Computed values

## Hf2CB (space group I4_1/amd)
HSE06 results
density of states within about 0.2 eV of the Fermi energy: 0.282 states/eV per atom

## HfVW2 (space group F-43m)
SOGGA results
density of states within about 0.2 eV of the Fermi energy: 1.183 states/eV per atom
mean Fermi velocity ⟨vF⟩: 4.890 10⁵ m/s
direction-averaged Drude plasma frequency: 7.479 eV
orientationally averaged ρλ figure of merit: 5.046 10⁻¹⁶ Ω m²

## intermetallic Nb2Ta (space group C2/m), uniaxial ε_[100] = +1.5%, ε⊥ = 0
HSE06 results
density of states within about 0.2 eV of the Fermi energy: 1.216 states/eV per atom
mean Fermi velocity ⟨vF⟩: 5.332 10⁵ m/s

## ZrZnSn2 (space group P4/mmm), at 1.5 GPa
r2SCAN results
density of states within about 0.2 eV of the Fermi energy: 0.490 states/eV per atom
mean Fermi velocity ⟨vF⟩: 7.257 10⁵ m/s